Calculated properties

Task: estimate the HSE06+D3(BJ) result for monoclinic SnTi2Hf2S10 (C2/m, #12).
Answer: computed band gap 1.24 eV

Task: estimate the GW (G0W0@HSE06) result for rhombohedral PtTi3S8 (R-3m, #166) ((0001) plane strained biaxially by +4.5%).
Answer: computed band gap 1.36 eV

Task: estimate the DFT-r2SCAN result for Ca2Ir4ZnGe3 (P-4m2).
Answer: computed band gap 0.00 eV

Q: What does DFT-r2SCAN give for Mo2TiZr2N5 (R3m)?
A: The computed band gap is 0.00 eV.

Q: What does DFT-r2SCAN give for tetragonal In2Rh4HfSi (P4/mmm, #123) ((001) plane strained biaxially by -2%)?
A: The computed band gap is 0.00 eV.

Q: What does HSE06+D3 give for triclinic C4H5F3O3 (P-1, #2) (at 6 gigapascals)?
A: The computed band gap is 6.68 eV.

Task: estimate the mBJ result for Cs2MgClI3 (Immm).
Answer: computed band gap 4.34 eV

Task: estimate the WC result for trigonal In6P3NSb2 (P3m1, #156).
Answer: computed band gap 0.00 eV

Task: estimate the DFT-r2SCAN result for monoclinic AgAu6Nb (C2/m, #12) (-3.6% strain along the [001] axis, no transverse cell relaxation).
Answer: computed band gap 0.00 eV

Task: estimate the DFT-HSE06 result for orthorhombic InSb (indium antimonide) (Cmcm, #63) ((100) plane strained biaxially by +1%).
Answer: computed band gap 0.00 eV
As measured, unstrained InSb (F-43m) has a band gap of 0.17 eV (298 K, direct).

Q: What does DFT-r2SCAN give for VHg (P21/m) (on the lattice of VAu)?
A: The computed band gap is 0.00 eV.

Q: What does DFT-r2SCAN give for NpCuPO (P4/nmm) (+0.8% uniaxial strain along [001])?
A: The computed band gap is 0.00 eV.